Calculated properties

With a model fitted to full electron-phonon transport (PBEsol, on bands fitted to HSE06's), we obtain for MgCd₃S₄ (P-43m, cubic) a maximum n-type power factor (direction-averaged, from a model fitted to full matrix elements) of 3.4 μW/(cm K²).
Calculations on LiSrP (P6₃/mmc, hexagonal) with a model fitted to full electron-phonon transport (PBEsol, on bands fitted to HSE06's) yield a maximum n-type power factor (direction-averaged, from a model fitted to full matrix elements) of 10 μW/(cm K²).
Calculations on InAl₃Sb₄ (P-43m, cubic) with a model fitted to full electron-phonon transport (PBEsol, on bands fitted to HSE06's, with spin-orbit coupling) yield a maximum n-type power factor (direction-averaged, from a model fitted to full matrix elements) of 18 μW/(cm K²).
With a model fitted to full electron-phonon transport (PBEsol, on bands fitted to HSE06's), we obtain for NaScTe₂ (R-3m, rhombohedral) (remark: not converged) a maximum n-type power factor (direction-averaged, from a model fitted to full matrix elements) of 14 μW/(cm K²).
With a model fitted to full electron-phonon transport (PBEsol, on bands fitted to HSE06's, with spin-orbit coupling), we obtain for Mg2HgTe3 (Cc) a maximum n-type power factor (direction-averaged, from a model fitted to full matrix elements) of 5.5 μW/(cm K²).
With a model fitted to full electron-phonon transport (PBEsol, on bands fitted to HSE06's), we obtain for Cs₂RbErO₃ (C2/m, monoclinic) a maximum n-type power factor (direction-averaged, from a model fitted to full matrix elements) of 1.3 μW/(cm K²).
Calculations on Zn₂TeSe (I-42d, tetragonal) with a model fitted to full electron-phonon transport (PBEsol, on bands fitted to HSE06's) yield a maximum n-type power factor (direction-averaged, from a model fitted to full matrix elements) of 6.5 μW/(cm K²).
Calculations on Cu₂GaBSe₄ (I-4, tetragonal) with a model fitted to full electron-phonon transport (PBEsol, on bands fitted to HSE06's) yield a maximum n-type power factor (direction-averaged, from a model fitted to full matrix elements) of 13 μW/(cm K²).